First-principles data

Compound, System, Functional, Remark, "avg. Al Born effective charge (BEC, aa component) [e]", Average Born effective charge of Al along the b axis [e], Mean Z*cc(Al) [e], "avg. Mg Born effective charge (BEC, aa component) [e]", Average Born effective charge of Mg along the b axis [e], Mean Z*cc(Mg) [e]
rocksalt MgO with 4 Al_Mg and 2 V_Mg per 16 f.u., "lowest-energy configuration found, zero stress, space group C2/m, pseudocubic axes with a ≤ b ≤ c", PBEsol on r2SCAN+rVV10 geometries, not checked against measurements, 3.04, 2.72, 2.74, 1.92, 1.99, 1.99